r2SCAN+SOC predicts that Pt4Pd3 [Immm] has a N(E) within ~0.4 eV of E_F of 1.450 states/eV per atom. r2SCAN+SOC predicts that skutterudite SrPt4Ge12 has a N(E) within ~0.4 eV of E_F of 0.459 states/eV per atom. r2SCAN+rVV10 predicts that neutral Sc on the Rh site in ScRhCu4 [F-43m] (relative to the pure elements, supercell of 24 atoms) (remark: doubtful: it includes the strain energy of another functional's geometry) has a formation energy of 0.22 eV. r2SCAN+D3(BJ) predicts that the (010) surface of Cs2CaClI3 [Immm] (6.0 Å film) has a conduction band minimum below the vacuum level of 1.24 eV.